| Compound | System | Functional | Remark | Result |
|---|---|---|---|---|
| C on O's site with added H near the interface of amorphous Al2O3 on β-Ga2O3(-201) | 3.4 Å into the β-Ga2O3 from interface 1 | DFT-r2SCAN | one site in one model; includes a wider rearrangement of the stack; the same calculation in HSE06 missed its lab check | ε(+3/+1) above the β-Ga2O3 valence band maximum 1.56 eV |
| an O vacancy with added F near the interface of amorphous SiO2 on β-Ga2O3(-201) | 1.0 Å into the β-Ga2O3 from interface 1 | HISS | one site in one model; the same calculation in HSE06 missed its lab check | ε(+1/0) above the β-Ga2O3 valence band maximum 4.87 eV; ε(0/-1) above the β-Ga2O3 valence band maximum 5.25 eV |